Calculated properties

A (110) slab of tetragonal Au$_{5}$Ag$_{4}$Al (P4/mmm) (4.2-Å-thick slab) was studied in DFT-PBEsol, where its surface energy γ equals 1.15 J/m². Within rev-vdW-DF2, a (100) slab of orthorhombic HfRhAl (Pnma) (12.6-Å-thick slab) (remark: doubtful: it includes the strain energy of another functional's geometry) is found to have a surface energy γ of 2.16 J/m². A (100) slab of tetragonal copper germanide (I4/mmm) (3.7-Å-thick slab) was studied in hybrid DFT (HSE06) (remark: doubtful: it includes the strain energy of another functional's geometry), where its surface energy γ equals 1.12 J/m². Within DFT-PBEsol, a (110) slab of cubic Cs$_{2}$TlRuF$_{6}$ (Fm$\bar{3}$m) (13.0-Å-thick slab) is found to have a surface energy γ of 0.20 J/m². Within DFT-PBEsol, a (100) slab of orthorhombic AlBP$_{2}$ (Pmn2$_{1}$) (12.1-Å-thick slab) is found to have a surface energy γ of 0.59 J/m². Within DFT (r2SCAN), a (11$\bar{2}$0) slab of hexagonal ordered CrW$_{0.5}$Mo$_{0.5}$N$_{2}$ (P$\bar{6}$m2) (7.0-Å-thick slab) (remark: doubtful: the cells may be in different spin or electronic states, so their differences needn't come from the stated change) is found to have a surface energy γ of 1.94 J/m². Within DFT (r2SCAN), the (311) surface of L12 PtNi3 (Pm-3m) (6.5 Å film) is found to have a surface energy γ of 2.32 J/m². Within SOGGA, the (110) surface of HfAuIn (I4/mmm) (4.8 Å film) (remark: doubtful: it includes the strain energy of another functional's geometry) is found to have a surface energy γ of 1.35 J/m². Within DFT-PBEsol, the (100) surface of CsLi2Sb (Pmmn) (14.3 Å film) is found to have a surface energy γ of 0.47 J/m². Within r2SCAN+rVV10, a (110) slab of orthorhombic CaBiO$_{2}$I (Cmcm) (5.2-Å-thick slab) is found to have a surface energy γ of 0.76 J/m². Within DFT (r2SCAN), a (001) slab of monoclinic Sr$_{2}$Pt$_{2}$Al$_{3}$ (C2/m) (19.4-Å-thick slab) is found to have a surface energy γ of 1.04 J/m². Within DFT (r2SCAN), the (10-10) surface of CaIrSn (P-62m) (18.6 Å film) is found to have a surface energy γ of 1.16 J/m².